We ran r2SCAN on O on S's site next to Ti on Mo's site in 2H-MoS2 (P63/mmc) (2H polytype, at the measured lattice, charge -1, Cs symmetry) and found that its oxygen–titanium bond distance in the defect center is 1.998 Å and its net integrated spin magnetization is 1 μ_B.